Calculated properties

* hexagonal La2O3 (P-3m1), Sb on La's site, charge -1, spin 1/2, about Cs symmetry, nucleus: Sb with 3 O at 2.04 to 2.17 Å, part of the defect and with the most spin: HSE06 hybrid DFT (remark: this charge is never the stable one) atomic f spin population ρf (PAW sphere) 0.002 electrons